Within r2SCAN, Ga5Al6 [C2/m] is found to have a Drude plasma frequency of 9.05 eV, a √⟨v_F²⟩ of 12.1 ×10⁵ m/s, an interconnect figure of merit ρλ of 7.68 ×10⁻¹⁶ Ω m², a minimum plasma energy ħω_p of 8.26 eV, a largest principal value of ωp of 9.44 eV and a resistivity × MFP along the best axis of 7.12 ×10⁻¹⁶ Ω m².
Within r2SCAN, Ag3Au4Ge [I4/mmm] is found to have a Drude plasma frequency of 6.05 eV, a √⟨v_F²⟩ of 9.46 ×10⁵ m/s, an interconnect figure of merit ρλ of 13.5 ×10⁻¹⁶ Ω m², a minimum plasma energy ħω_p of 5.21 eV, a largest principal value of ωp of 6.43 eV and a resistivity × MFP along the best axis of 12.1 ×10⁻¹⁶ Ω m².
Fe2Al13 [P-1] was studied in r2SCAN, where its Drude plasma frequency equals 3.29 eV, its √⟨v_F²⟩ equals 4.09 ×10⁵ m/s, its interconnect figure of merit ρλ equals 20.8 ×10⁻¹⁶ Ω m², its minimum plasma energy ħω_p equals 2.84 eV, its largest principal value of ωp equals 3.69 eV and its resistivity × MFP along the best axis equals 17.0 ×10⁻¹⁶ Ω m².
Within r2SCAN, K2Pd3PaS6 [Fmmm] is found to have a Drude plasma frequency of 1.28 eV, a √⟨v_F²⟩ of 1.71 ×10⁵ m/s, an interconnect figure of merit ρλ of 56.1 ×10⁻¹⁶ Ω m², a minimum plasma energy ħω_p of 0.43 eV, a largest principal value of ωp of 1.71 eV and a resistivity × MFP along the best axis of 32.4 ×10⁻¹⁶ Ω m².
ThRuGa2 [P21/m] was studied in r2SCAN, where its Drude plasma frequency equals 3.08 eV, its √⟨v_F²⟩ equals 4.10 ×10⁵ m/s, its interconnect figure of merit ρλ equals 22.7 ×10⁻¹⁶ Ω m², its minimum plasma energy ħω_p equals 2.51 eV, its largest principal value of ωp equals 3.59 eV and its resistivity × MFP along the best axis equals 17.1 ×10⁻¹⁶ Ω m².
Within r2SCAN, Ca2Pd5P2 [P4/mmm] is found to have a Drude plasma frequency of 3.06 eV, a √⟨v_F²⟩ of 4.90 ×10⁵ m/s, an interconnect figure of merit ρλ of 29.6 ×10⁻¹⁶ Ω m², a minimum plasma energy ħω_p of 2.95 eV, a largest principal value of ωp of 3.26 eV and a resistivity × MFP along the best axis of 28.4 ×10⁻¹⁶ Ω m².
Ag4AuZn5 [P4/mmm] was studied in r2SCAN, where its Drude plasma frequency equals 8.75 eV, its √⟨v_F²⟩ equals 13.9 ×10⁵ m/s, its interconnect figure of merit ρλ equals 9.17 ×10⁻¹⁶ Ω m², its minimum plasma energy ħω_p equals 8.48 eV, its largest principal value of ωp equals 8.89 eV and its resistivity × MFP along the best axis equals 8.76 ×10⁻¹⁶ Ω m².
Within r2SCAN, TaNbMn2 [P4/mmm] is found to have a Drude plasma frequency of 4.84 eV, a √⟨v_F²⟩ of 7.05 ×10⁵ m/s, an interconnect figure of merit ρλ of 15.2 ×10⁻¹⁶ Ω m², a minimum plasma energy ħω_p of 4.81 eV, a largest principal value of ωp of 4.89 eV and a resistivity × MFP along the best axis of 14.9 ×10⁻¹⁶ Ω m².
Within r2SCAN, FeNi8Si2 [Immm] is found to have a Drude plasma frequency of 2.59 eV, a √⟨v_F²⟩ of 2.33 ×10⁵ m/s, an interconnect figure of merit ρλ of 20.0 ×10⁻¹⁶ Ω m², a minimum plasma energy ħω_p of 2.43 eV, a largest principal value of ωp of 2.82 eV and a resistivity × MFP along the best axis of 17.1 ×10⁻¹⁶ Ω m².
ordered Zr0.5Ti0.5Co [Fm-3m] was studied in r2SCAN, where its Drude plasma frequency equals 4.42 eV, its √⟨v_F²⟩ equals 4.57 ×10⁵ m/s, its interconnect figure of merit ρλ equals 12.2 ×10⁻¹⁶ Ω m² and its transport spin polarisation equals 37 %.
Rh5PdGa4 [P4/mmm] was studied in r2SCAN, where its Drude plasma frequency equals 3.85 eV, its √⟨v_F²⟩ equals 3.79 ×10⁵ m/s, its interconnect figure of merit ρλ equals 14.0 ×10⁻¹⁶ Ω m², its minimum plasma energy ħω_p equals 2.32 eV, its largest principal value of ωp equals 4.42 eV and its resistivity × MFP along the best axis equals 10.6 ×10⁻¹⁶ Ω m².
Sc3Zr3MnBi2 [P-62m] was studied in r2SCAN, where its Drude plasma frequency equals 1.46 eV, its √⟨v_F²⟩ equals 1.38 ×10⁵ m/s, its interconnect figure of merit ρλ equals 35.6 ×10⁻¹⁶ Ω m², its minimum plasma energy ħω_p equals 1.26 eV, its largest principal value of ωp equals 1.80 eV and its resistivity × MFP along the best axis equals 25.0 ×10⁻¹⁶ Ω m².
Nb4InSnC2 [P-6m2] was studied in r2SCAN, where its Drude plasma frequency equals 4.55 eV, its √⟨v_F²⟩ equals 5.26 ×10⁵ m/s, its interconnect figure of merit ρλ equals 13.5 ×10⁻¹⁶ Ω m², its minimum plasma energy ħω_p equals 2.20 eV, its largest principal value of ωp equals 5.35 eV and its resistivity × MFP along the best axis equals 10.0 ×10⁻¹⁶ Ω m².
ZnAl7 [Fm-3m] was studied in r2SCAN, where its Drude plasma frequency equals 10.09 eV, its √⟨v_F²⟩ equals 14.3 ×10⁵ m/s and its interconnect figure of merit ρλ equals 7.28 ×10⁻¹⁶ Ω m².
Within r2SCAN, Sc2Zn2Ga3 [Cmcm] is found to have a Drude plasma frequency of 3.13 eV, a √⟨v_F²⟩ of 4.46 ×10⁵ m/s, an interconnect figure of merit ρλ of 24.9 ×10⁻¹⁶ Ω m², a minimum plasma energy ħω_p of 2.43 eV, a largest principal value of ωp of 4.14 eV and a resistivity × MFP along the best axis of 15.0 ×10⁻¹⁶ Ω m².
perovskite PbRuO3 [Pnma] was studied in r2SCAN, where its Drude plasma frequency equals 2.79 eV, its √⟨v_F²⟩ equals 3.77 ×10⁵ m/s, its interconnect figure of merit ρλ equals 25.1 ×10⁻¹⁶ Ω m², its minimum plasma energy ħω_p equals 2.62 eV, its largest principal value of ωp equals 2.95 eV and its resistivity × MFP along the best axis equals 24.0 ×10⁻¹⁶ Ω m².
ZrNb14W [Cmmm] was studied in r2SCAN, where its Drude plasma frequency equals 6.59 eV, its √⟨v_F²⟩ equals 4.73 ×10⁵ m/s, its interconnect figure of merit ρλ equals 5.84 ×10⁻¹⁶ Ω m², its minimum plasma energy ħω_p equals 6.02 eV, its largest principal value of ωp equals 7.42 eV and its resistivity × MFP along the best axis equals 4.60 ×10⁻¹⁶ Ω m².
MoAs2 [C2/m] was studied in r2SCAN, where its Drude plasma frequency equals 2.78 eV, its √⟨v_F²⟩ equals 4.01 ×10⁵ m/s, its interconnect figure of merit ρλ equals 27.1 ×10⁻¹⁶ Ω m², its minimum plasma energy ħω_p equals 1.91 eV, its largest principal value of ωp equals 3.78 eV and its resistivity × MFP along the best axis equals 16.0 ×10⁻¹⁶ Ω m².
Within r2SCAN, Ti4C2AsS [P-6m2] is found to have a Drude plasma frequency of 3.29 eV, a √⟨v_F²⟩ of 3.62 ×10⁵ m/s, an interconnect figure of merit ρλ of 17.1 ×10⁻¹⁶ Ω m², a minimum plasma energy ħω_p of 2.88 eV, a largest principal value of ωp of 3.48 eV and a resistivity × MFP along the best axis of 14.7 ×10⁻¹⁶ Ω m².
In2GaBi [P4/mmm] was studied in r2SCAN+rVV10, where its Drude plasma frequency equals 8.39 eV, its √⟨v_F²⟩ equals 12.1 ×10⁵ m/s, its interconnect figure of merit ρλ equals 9.01 ×10⁻¹⁶ Ω m², its minimum plasma energy ħω_p equals 7.69 eV, its largest principal value of ωp equals 8.71 eV and its resistivity × MFP along the best axis equals 8.59 ×10⁻¹⁶ Ω m².
Within r2SCAN, Ca2RhIrGe2 [Ibam] is found to have a Drude plasma frequency of 2.84 eV, a √⟨v_F²⟩ of 3.78 ×10⁵ m/s, an interconnect figure of merit ρλ of 24.7 ×10⁻¹⁶ Ω m², a minimum plasma energy ħω_p of 2.72 eV, a largest principal value of ωp of 2.92 eV and a resistivity × MFP along the best axis of 23.5 ×10⁻¹⁶ Ω m².
Sr2YPtO6 [Fm-3m] was studied in r2SCAN, where its Drude plasma frequency equals 1.95 eV, its √⟨v_F²⟩ equals 2.45 ×10⁵ m/s, its interconnect figure of merit ρλ equals 32.9 ×10⁻¹⁶ Ω m² and its transport spin polarisation equals -98 %.
Within r2SCAN, ordered ScIr2Ga0.5Al0.5 [P4/mmm] is found to have a Drude plasma frequency of 1.93 eV, a √⟨v_F²⟩ of 5.42 ×10⁵ m/s, an interconnect figure of merit ρλ of 76.9 ×10⁻¹⁶ Ω m², a minimum plasma energy ħω_p of 1.92 eV, a largest principal value of ωp of 1.96 eV and a resistivity × MFP along the best axis of 74.2 ×10⁻¹⁶ Ω m².
Within r2SCAN, MgPd15In4 [P4/mmm] is found to have a Drude plasma frequency of 4.50 eV, a √⟨v_F²⟩ of 4.06 ×10⁵ m/s, an interconnect figure of merit ρλ of 11.8 ×10⁻¹⁶ Ω m², a minimum plasma energy ħω_p of 3.81 eV, a largest principal value of ωp of 4.81 eV and a resistivity × MFP along the best axis of 10.2 ×10⁻¹⁶ Ω m².
Within r2SCAN+rVV10, SeBr2Cl3F6 [C2/m] is found to have a Drude plasma frequency of 2.99 eV, a √⟨v_F²⟩ of 8.65 ×10⁵ m/s, an interconnect figure of merit ρλ of 49.2 ×10⁻¹⁶ Ω m², a minimum plasma energy ħω_p of 0.06 eV, a largest principal value of ωp of 4.58 eV and a resistivity × MFP along the best axis of 23.2 ×10⁻¹⁶ Ω m².
ZrRhPtZn [I-4m2] was studied in r2SCAN, where its Drude plasma frequency equals 5.10 eV, its √⟨v_F²⟩ equals 7.47 ×10⁵ m/s, its interconnect figure of merit ρλ equals 14.3 ×10⁻¹⁶ Ω m², its minimum plasma energy ħω_p equals 2.89 eV, its largest principal value of ωp equals 7.83 eV and its resistivity × MFP along the best axis equals 6.07 ×10⁻¹⁶ Ω m².
La3Rh2Zn2Si4 [Immm] was studied in r2SCAN, where its Drude plasma frequency equals 3.03 eV, its √⟨v_F²⟩ equals 3.76 ×10⁵ m/s, its interconnect figure of merit ρλ equals 22.0 ×10⁻¹⁶ Ω m², its minimum plasma energy ħω_p equals 2.65 eV, its largest principal value of ωp equals 3.37 eV and its resistivity × MFP along the best axis equals 17.7 ×10⁻¹⁶ Ω m².
Within r2SCAN, Ca2Ir2Sn [Immm] is found to have a Drude plasma frequency of 3.85 eV, a √⟨v_F²⟩ of 5.47 ×10⁵ m/s, an interconnect figure of merit ρλ of 19.6 ×10⁻¹⁶ Ω m², a minimum plasma energy ħω_p of 2.93 eV, a largest principal value of ωp of 4.46 eV and a resistivity × MFP along the best axis of 16.4 ×10⁻¹⁶ Ω m².
Pd3Sn2Sb [Cmcm] was studied in r2SCAN, where its Drude plasma frequency equals 5.41 eV, its √⟨v_F²⟩ equals 7.11 ×10⁵ m/s, its interconnect figure of merit ρλ equals 13.6 ×10⁻¹⁶ Ω m², its minimum plasma energy ħω_p equals 5.30 eV, its largest principal value of ωp equals 5.55 eV and its resistivity × MFP along the best axis equals 11.3 ×10⁻¹⁶ Ω m².
Within r2SCAN, Fe3Ir [Pmmn] is found to have a Drude plasma frequency of 3.21 eV, a √⟨v_F²⟩ of 2.69 ×10⁵ m/s, an interconnect figure of merit ρλ of 13.6 ×10⁻¹⁶ Ω m², a minimum plasma energy ħω_p of 2.55 eV, a largest principal value of ωp of 3.66 eV and a resistivity × MFP along the best axis of 10.2 ×10⁻¹⁶ Ω m².
Within r2SCAN, Cu2Ag2Au5 [C2/m] is found to have a Drude plasma frequency of 7.37 eV, a √⟨v_F²⟩ of 11.1 ×10⁵ m/s, an interconnect figure of merit ρλ of 10.5 ×10⁻¹⁶ Ω m², a minimum plasma energy ħω_p of 6.85 eV, a largest principal value of ωp of 7.71 eV and a resistivity × MFP along the best axis of 9.62 ×10⁻¹⁶ Ω m².
NiSc6Se5 [C2/m] was studied in r2SCAN, where its Drude plasma frequency equals 1.28 eV, its √⟨v_F²⟩ equals 2.38 ×10⁵ m/s, its interconnect figure of merit ρλ equals 78.6 ×10⁻¹⁶ Ω m², its minimum plasma energy ħω_p equals 1.24 eV, its largest principal value of ωp equals 1.36 eV and its resistivity × MFP along the best axis equals 68.2 ×10⁻¹⁶ Ω m².